the reaction CHCCCCH* → CHCCC* + CH* on Mo(110) was studied in optB88-vdW//rev-vdW-DF2 (remark: not checked against measurements), where its reaction energy (each species adsorbed separately) equals -0.76 eV.
Within RPBE//rev-vdW-DF2, the surface reaction Mo(NH3)Cl5(ads) → Mo(NH3)Cl4(ads) + Cl(ads) on the Mo/N-terminated (001) plane of β-Mo2N (remark: this method puts whole depositions too far uphill) is found to have a reaction energy (each species adsorbed separately) of -2.41 eV.
Within r2SCAN+rVV10//rev-vdW-DF2, the reaction Ru(cymene)(tmm)* + O* → Ru(tmm)* + cyclo[C(CH(CH3)2)CH(O)CHC(CH3)CHCH]* on Ru(0001) (cymene: p-cymene, tmm: trimethylenemethane) (remark: this method puts whole depositions too far uphill) is found to have a reaction energy (each species adsorbed separately) of -1.71 eV.
Within r2SCAN+rVV10//rev-vdW-DF2, the reaction IrO(CH2CHCH2)* → Ir(CH2CHCH2)* + O* on Ir(211) (remark: this method puts whole depositions too far uphill) is found to have a reaction energy (each species adsorbed separately) of -0.75 eV.
Within r2SCAN+rVV10//rev-vdW-DF2, surface decomposition of AlClI2* to AlClI* + I* on the Al termination of θ-CuAl2(001) (remark: this method puts whole depositions too far uphill) is found to have a reaction energy (each species adsorbed separately) of -0.14 eV.
The reaction Hf-O + HF → Hf-F + H-O of one molecule with one Hf-O bond in vitreous HfO2 (at one representative 2.25 Å Hf–O bond, attacked Hf coordinated by 7 O, leaving O by 4 Hf at 94°, 102° and 125° to that bond) was studied in r2SCAN+rVV10 (remark: this method missed its lab check on reaction energies; a learned potential made the glass; other bonds change too; the search is unsure in glasses with a metal; the molecule splits at another bond first), where its reaction energy (from the free gas and the empty glass, negative if favourable) equals -0.39 eV.
The reaction HfCl4 → HfCl3* + Cl* at a full inhibitor layer of pivalic acid (bound by tBuCOOH → C5H9O2* + ½ H2; 3.4 per nm²) on bare Cu(111) (1.48 nm² cell) was studied in rev-vdW-DF2//r2SCAN+rVV10 (remark: not checked against measurements; the inhibitors move aside, over an unknown barrier), where its reaction energy (from the separated reactants to the adsorbed products) equals -0.88 eV.
The etch step (*Si)SiF3 + H2O(g) → *SiH + SiF3(OH)(g) (H2O breaking the last Si-Si back bond; once the site has reacted with 2 HF) on Si(110):H (1 H per top Si) (1.25 nm² surface cell) was studied in rev-vdW-DF2//r2SCAN+rVV10 (remark: not checked against measurements; may include the relief of strain in an etched pit), where its reaction energy (from the separated reactants to the separated products) equals -2.12 eV, its reaction energy (from the separated reactants to the adsorbed products, before desorption) equals -2.43 eV and its desorption energy of the gaseous product equals 0.31 eV.
Within r2SCAN on r2SCAN+rVV10 geometries, the reaction Si-O + HF → Si-F + H-O of one molecule with one Si-O bond in vitreous Hf2Si2O5N2 (a single typical 1.63 Å bond between the attacked Si (bound to 1 O, 3 N) and the leaving O (bound to 2 Si, bond angle 132°)) (remark: the same calculation in r2SCAN+rVV10 missed its lab check on reaction energies; a learned potential made the glass; the search is unsure in glasses with a metal; the molecule splits at another bond first; the attacked bond doesn't fully break) is found to have a reaction energy (from the free gas and the empty glass, negative if favourable) of 0.30 eV.
Within HSE06-D3(BJ)//r2SCAN+rVV10 with a ωB97M-V cluster correction, the reaction SiHCl3(g) → SiHCl2* + Cl* (dissociative adsorption; SiHCl2 goes to the Si atom and Cl to the Sb atom) at the two atoms of one dimer (bare Si and bare Sb) on 2×1-reconstructed Si(001), otherwise H-terminated (2.36 nm² surface cell) (remark: not checked against measurements; other bonds change too; the surface rearranged as it relaxed) is found to have a reaction energy (from the separated reactants to the product) of -0.04 eV.
Within r2SCAN+rVV10//rev-vdW-DF2, the reaction Co(CH2CHCH2)(CO)* → Co(CO)* + CH2CHCH2* on Al/Co-terminated CoAl(110) (remark: this method puts whole depositions too far uphill; the energy of spin polarization is rev-vdW-DF2's; the slab's lower magnetic state isn't used) is found to have a reaction energy (each species adsorbed separately) of 0.48 eV.
Within RPBE//r2SCAN+rVV10, the reaction SiMe3* → SiMe2* + Me* (further dissociation; following SiMe3(NMe2) → SiMe3* + NMe2*; the grafted Si is bonded to one Pt of the surface) on Pt(111) surface, no adsorbates or surface termination groups (1.07 nm² surface cell) (remark: not checked against measurements; its electronic state is in doubt; the initial surface has a lower form) is found to have a reaction energy of 0.32 eV and a reaction energy (to the product, at the best site found) of -0.37 eV.
Within optB88-vdW//rev-vdW-DF2, the reaction NiH(tmeda)Cl* → Ni(tmeda)Cl* + H* on Al/Ni-terminated NiAl(110) (tmeda: tetramethylethylenediamine) (remark: this method puts whole depositions too far uphill) is found to have a reaction energy (each species adsorbed separately) of 0.17 eV.
The etch step *NbCl2 + *Cl → NbCl3(g) (the Nb is an adatom, and takes Cl from the terrace) on Nb(110) with 4.9 Cl per nm² on its terrace (1.23 nm² cell) was studied in rev-vdW-DF2//r2SCAN+rVV10 (remark: not checked against measurements; the open-shell product is less sure), where its reaction energy (to the separated products) equals 4.96 eV and its desorption energy of the gaseous product equals 4.83 eV.
the reaction CpH* → (Cp)* + H* on Rh(211) was studied in rev-vdW-DF2 (remark: not checked against measurements), where its reaction energy (each species adsorbed separately) equals -0.30 eV.
Within rev-vdW-DF2, the reaction Ir(CH2CHCH2)2(CH2CCH2)* → Ir(CH2CHCH2)2* + CH2CCH2* on Si-terminated IrSi(011) (axes b < a < c) (remark: this method puts whole depositions too far uphill) is found to have a reaction energy (each species adsorbed separately) of 0.00 eV.
scission of BBB* into B2* and B* on γ-TiAl(110) terminated by Al was studied in optB88-vdW//rev-vdW-DF2 (remark: not checked against measurements), where its reaction energy (each species adsorbed separately) equals 0.80 eV.
the reaction SiCl2F* → SiCl2* + F* on Si-terminated MnP-type RhSi(011) (axes b < a < c) was studied in rev-vdW-DF2 (remark: not checked against measurements), where its reaction energy (each species adsorbed separately) equals -0.50 eV.
Within rev-vdW-DF2, the dissociation of adsorbed SiHN(CH3)2 into adsorbed SiN(CH3)2 and H on the Co/Si-terminated CoSi(100) surface (remark: not checked against measurements) is found to have a reaction energy (each species adsorbed separately) of 0.36 eV.
Within r2SCAN+rVV10, the reaction Al (adatom) + Ga (top layer) → Al (top layer) + Ga (adatom) (an adatom's exchange into the top layer) on clean (110)-oriented GaSb surface (1.58 nm² surface cell) (remark: not checked against measurements) is found to have a reaction energy of -0.35 eV.
Within RPBE//rev-vdW-DF2, the reaction Hf(N(CH3)2)2N* + H* → Hf(N(CH3)2)N* + HN(CH3)2* on Hf/N-terminated HfN(100) (remark: this method puts whole depositions too far uphill; the program warned about an electronic state) is found to have a reaction energy (each species adsorbed separately) of 1.40 eV.
Within optB88-vdW//rev-vdW-DF2, the cyclo[C(CH2CH3)CH2CH2CH2CH2](a) → cyclo[C(CH2CH3)CH2CH2CH2CH](a) + H(a) step on a NiSi2(111) slab with Si termination (remark: not checked against measurements) is found to have a reaction energy (each species adsorbed separately) of 0.31 eV.
Within ωB97M-V//r2SCAN+rVV10 with a CCSD(T) cluster correction, the reaction SiHSiH3(g) + H* → SiH2(SiH3)* (insertion in a surface bond) at a surface Ge atom on H-covered Ge(001)-2×1 (2.56 nm² surface cell) (remark: not checked against measurements; a structure isn't fully relaxed) is found to have a reaction energy (from the separated reactants to the product) of -3.01 eV.
Within HSE06-D3(BJ)//r2SCAN+rVV10, the reaction N-H* + SiMe3Cl → N-SiMe3* + HCl (SiMe3Cl = chlorotrimethylsilane) on amorphous Si3N4 film surface with NH2 and NH site densities of 4.3 and 4.3 nm⁻², respectively (1.16 nm² supercell) (remark: not checked against measurements; its edge-sharing tetrahedra may be unusually reactive; one patch of a glass that a learned potential made; the slab has a lower form) is found to have a reaction energy (from the separated reactants to the separated products) of -0.01 eV.
the reaction Ti(NH3)I2* → Ti(NH2)(HI)I* on N/Ti-terminated TiN(100) was studied in RPBE//rev-vdW-DF2 (remark: this method puts whole depositions too far uphill), where its reaction energy (each species adsorbed separately) equals 1.24 eV.
Within RPBE//r2SCAN+rVV10, the reaction Zn (adatom) + In (top layer) → Zn (top layer) + In (adatom) (an adatom's exchange into the top layer) on clean InAs(110) (1.57 nm² cell) (remark: not checked against measurements) is found to have a reaction energy of -0.32 eV.
Within rev-vdW-DF2, the reaction Ni(cyclo[C(CHCH3)CHCHCHCH])(EtCp)* → Ni(EtCp)* + cyclo[C(CHCH3)CHCHCHCH]* on Ni(111) (remark: this method puts whole depositions too far uphill) is found to have a reaction energy (each species adsorbed separately) of -0.31 eV.
Within ωB97M-V//r2SCAN+rVV10, the reaction O-H* + O-WF5* → (O)2WF4* + HF (later ligand exchange; following O-H* + WF6 → O-WF5* + HF; the grafted W is bonded to one O of the surface) on amorphous SiO2 with 4.1 OH per nm² (1.45 nm² cell) (remark: not checked against measurements; one patch of a glass that a learned potential made) is found to have a reaction energy (to the separated products) of 0.73 eV, a reaction energy (to the separated products, at the best site found) of 0.69 eV, a reaction energy (to the adsorbed products, before desorption) of 0.37 eV and a desorption energy of the gaseous product of 0.36 eV.
Within optB88-vdW//rev-vdW-DF2, the surface reaction SiH3_ads → SiH2_ads + H_ads on tetragonal MoSi2(110) terminated by both Mo and Si atoms (remark: not checked against measurements) is found to have a reaction energy (each species adsorbed separately) of -0.21 eV.
Within HSE06-D3(BJ)//r2SCAN+rVV10, the reaction AsH2* + H* → AsH* + H2(g) (elimination from an adsorbed fragment; the group's H leaves with the other site's H) at neighbouring atoms of two dimers in one row (Ge-AsH2 and Ge-H) on 2×1-reconstructed Si(001), otherwise H-terminated (2.36 nm² surface cell) (remark: not checked against measurements) is found to have a reaction energy (to the separated products) of 1.08 eV.
The reaction [C2H5O]* + MoO2Cl2 → Cl* + [C2H5O]MoO2Cl at a full inhibitor layer of ethanol (bound by EtOH + OH* → C2H5O* + H2O; 3.4 per nm²) on model native oxide of W: a-WO3, 4.1 OH nm⁻² (1.46 nm² supercell) was studied in optB88-vdW//r2SCAN+rVV10 (remark: not checked against measurements; one patch of a glass that a learned potential made), where its reaction energy (from the separated reactants to the separated products) equals 1.59 eV.
Within RPBE//rev-vdW-DF2, the reaction Al(CH3CH(CH2)CH3)(CH3CH(CH3)O)* → Al(CH3CH(CH2)CH3)* + CH3CH(CH3)O* on Al-terminated Al3Ti(110) (remark: this method puts whole depositions too far uphill) is found to have a reaction energy (each species adsorbed separately) of 0.24 eV.